Calculated properties

- PbSn3Te2Se2 [Cmmm]: WC average volume per atom 30.0 Å3/atom
- Rb3KZn2SnPb [Pm, No. 6]: HSE06 hybrid DFT average volume per atom 40.0 Å3/atom
- Ca4LaSe5 [I4/mmm, No. 139]: r2SCAN meta-GGA average volume per atom 26.7 Å3/atom
- MnFe4Ni5 [P4/m]: MACE-MPA-0 (machine-learned potential) average volume per atom 11.5 Å3/atom